Computed values

Crystal  Theory  Remark  Thermochemical onset at 0 K [eV]
polar dissociation of an isolated BHF2 molecule to BHF⁺ and F⁻ by electron impact  ωB97M-V//ωB97X-D3(BJ)  not checked against measurements  11.93
the gas-phase dissociative electron attachment e⁻ + SiCl3(NEtMe) → SiCl3⁻ + NEtMe  r2SCAN-D4//ωB97X-D3(BJ)  not checked against measurements  1.07
the gas-phase dissociative ionization e⁻ + Mo(C2H4)(CO)2 → Mo(C2H4)(CO) + CO⁺ + 2 e⁻  PBE0-D3(BJ)//ωB97X-D3(BJ)  not checked against measurements; a ground state's spin is unsure  16.18
gas-phase dissociative electron attachment e⁻ + MoCpH2 → MoH2 + Cp⁻  r2SCAN-D4//ωB97X-D3(BJ)  not checked against measurements  1.54
gas-phase dissociative electron attachment e⁻ + Se(NMe2)(OH) → Se(NMe2) + OH⁻  PBE0-D3(BJ)//ωB97X-D3(BJ)  not checked against measurements  0.91
O⁺ + Ag + 2e⁻ channel in the electron ionization of gas-phase AgO  CCSD(T)//ωB97X-D3(BJ)  not checked against measurements  15.43
the gas-phase ion-pair formation e⁻ + V(NEtMe)2 → V(NEtMe)⁻ + NEtMe⁺ (rearranged) + e⁻  r2SCAN-D4//ωB97X-D3(BJ)  not checked against measurements  8.02
gas-phase electron-impact dissociative ionization CrI3 + e⁻ → CrI2⁺ (rearranged) + I + 2e⁻  B2GP-PLYP-D3(BJ)//ωB97X-D3(BJ)  not checked against measurements; includes a large, rough spin-orbit shift; spin-contaminated  10.69
dissociative ionization of gaseous InH2Br into InHBr + H⁺ + 2 e⁻ by electron impact  CCSD(T)//ωB97X-D3(BJ)  not checked against measurements  16.51
H-loss channel forming Ga(NH2)2⁻ in DEA to gaseous GaH(NH2)2  PBE0-D3(BJ)//ωB97X-D3(BJ)  not checked against measurements  2.06
e + CoO2 → O + CoO+ + 2e (dissociative ionization, gas phase)  B2GP-PLYP-D3(BJ)//ωB97X-D3(BJ)  not checked against measurements; a ground state's spin is unsure  12.04
polar dissociation of an isolated WF6 molecule to WF5⁺ and F⁻ by electron impact  B2GP-PLYP-D3(BJ)//ωB97X-D3(BJ)  not checked against measurements  10.70